Calculated properties

Compound & Space group & System & Theory & Remark & Result \\
\hline
rutile CrO2 & P42/mnm & (100) surface, ending in O over Cr & r2SCAN & - & displacement of surface oxygen atoms away from the middle of the slab 0.05 angstrom \\
TiO2 & I41/amd & Sb migration by the interstitial mechanism, anatase, charge +5 & r2SCAN & In r2SCAN a form with the displaced host atom further from the guest, or the host further rearranged, lies up to 0.4 eV below the lowest compact form & migration energy (Em) for three-dimensional transport 2.17 eV \\
Li8TaNb7O24 & R3 & W on Nb's site, site 9b at 0.17 0.83 0.11 & HSE06 & - & no-phonon line energy for hole trapping by the defect in charge state 0 4.18 eV; Franck–Condon shift for hole capture at charge 0 0.96 eV; average phonon energy for hole capture in charge state 0 84 meV; Huang–Rhys factor (lower bound) for hole capture in the 0 charge state 11.4; classical activation energy for non-radiative capture of a hole by the defect with charge 0 2.69 eV; free-to-bound emission peak (radiative hole capture, initial q = 0) 3.22 eV \\
Ta4AlC3 MAX phase (10-10) & - & top layer Ta2AlC2, then Ta4C2 & r2SCAN & - & displacement of surface tantalum atoms away from the middle of the slab -0.18 angstrom; displacement of surface aluminum atoms away from the middle of the slab -0.20 angstrom; displacement of surface carbon atoms away from the middle of the slab -0.15 angstrom \\
scandium(III) selenide (Sc2Se3) & Fddd & (103) surface plane, top layer Sc2Se3, then Sc2Se3, from the bulk band edges & r2SCAN & - & E_vac − E_CBM 4.5 eV \\
divanadium carbide (V2C) & Pnma & (100) surface plane, top layer V, then C & r2SCAN & - & surface formation energy 3.6 J/m2 \\
Hf2(CN2)N2 & P-3m1 & nitrogen self-interstitial (N_i), atomic chemical potentials pinned by the products of host decomposition & r2SCAN with HSE06 band edges & further charges may be stable & formation energy in the +3 charge state with the Fermi level at the valence band maximum 1.36 eV; formation energy in the +2 charge state with the Fermi level at the valence band maximum 2.06 eV; formation energy in the +1 charge state with the Fermi level at the valence band maximum 2.81 eV; formation energy in the 0 charge state with the Fermi level at the valence band maximum 3.92 eV; formation energy in the -1 charge state with the Fermi level at the valence band maximum 4.90 eV; formation energy in the -2 charge state with the Fermi level at the valence band maximum 6.99 eV \\
NbCoRuZn (110) & F-43m & top layer NbCoRuZn, then NbCoRuZn & r2SCAN & - & work function 4.6 eV \\
Mg7In (001) & I4/mmm & top layer 2 Mg, then 2 Mg and MgIn and, on the other side, top layer 2 Mg, then MgIn & r2SCAN & - & average surface energy 0.81 J/m2; mean direction-averaged surface stress (tensile positive) 0.7 N/m \\
antiperovskite Y3InC & - & neutral carbon vacancy (V_C), C-rich & r2SCAN & - & defect formation energy (no ionic relaxation) 1.97 eV \\
Tl3NbSe4 (111) & I-43m & top layer 3 Se, then Tl3Nb and 3 Se, from the bulk band edges & HSE06 & - & E_vac − E_CBM 3.6 eV \\
Hg5Te4S & R3m & (11-20) surface, ending in Hg5Te4S over Hg5Te4S & r2SCAN+rVV10 & - & mean tensile surface stress (τ11 + τ22)/2 0.4 N/m \\